Computed values

| formula | symmetry | system | theory | remark | result |
|---|---|---|---|---|---|
| Cu2SnTe3 | Cm | S substituting for Te (next to 3 Cu and 1 Sn), 1 in 15 | vdW-DF-cx | - | density of electronic states g(E) within roughly 0.4 eV on either side of the Fermi level 0.233 states/eV per atom |
| monoclinic indium gallium antimonide In3GaSb4 | C2, #5 | neutral Sb_i, simulation box of 24 atoms | vdW-DF-C09 | doubtful: a label or description may not fit the structure that was computed | density of electronic states g(E) within roughly 0.4 eV on either side of the Fermi level 0.419 states/eV per atom |
| tetragonal Zr2Ag3 intermetallic | I4/mmm, #139 | Sc_Zr, 1 of 10 replaced | DFT-PBEsol | - | density of electronic states g(E) within roughly 0.4 eV on either side of the Fermi level 0.485 states/eV per atom |
| monoclinic Au7Ag5 intermetallic | C2/m, #12 | neutral V_Ag (next to 2 Ag and 10 Au), simulation box of 36 atoms | r²SCAN+SOC | - | density of electronic states g(E) within roughly 0.4 eV on either side of the Fermi level 0.263 states/eV per atom |
| Ni3In | Pm-3m | Mn substituting for Ni, 16.7% Mn | DFT (LDA) | - | density of electronic states g(E) within roughly 0.4 eV on either side of the Fermi level 0.814 states/eV per atom; near-E_F spin polarization -34.81 %; total magnetization of the cell 4.916 μ_B; largest single-site spin moment (m_max) 3.468 μ_B |
| orthorhombic zirconium titanium nitride ZrTi2N4 | Cmcm, #63 | Sb_Ti, x_Sb = 25% | optB88-vdW | - | density of electronic states g(E) within roughly 0.4 eV on either side of the Fermi level 0.150 states/eV per atom |
| rhombohedral chromium aluminum carbide Cr2AlC | R3m, #160 | - | DFT-HSE06 | - | density of electronic states g(E) within roughly 0.4 eV on either side of the Fermi level 0.358 states/eV per atom |
| monoclinic rhodium bismuth selenide Rh3Bi2Se2 | C2/m, #12 | - | r²SCAN+SOC | - | density of electronic states g(E) within roughly 0.4 eV on either side of the Fermi level 0.514 states/eV per atom |
| Sc14HfTi | Amm2 | - | HSE12 | - | density of electronic states g(E) within roughly 0.4 eV on either side of the Fermi level 1.107 states/eV per atom |
| cubic uranium silicide USi3 | Pm-3m, #221 | - | LDA+SOC | - | density of electronic states g(E) within roughly 0.4 eV on either side of the Fermi level 0.868 states/eV per atom |
| tetragonal W2CoPt intermetallic | I4/mmm, #139 | neutral Co_W, simulation box of 36 atoms | DFT-PBEsol | - | density of electronic states g(E) within roughly 0.4 eV on either side of the Fermi level 0.787 states/eV per atom; near-E_F spin polarization -0.31 %; total magnetization of the cell 2.268 μ_B; largest single-site spin moment (m_max) 1.166 μ_B |
| Rh | Fm-3m | V substituting for Rh, 12.5% V | DFT-r2SCAN | - | density of electronic states g(E) within roughly 0.4 eV on either side of the Fermi level 1.045 states/eV per atom |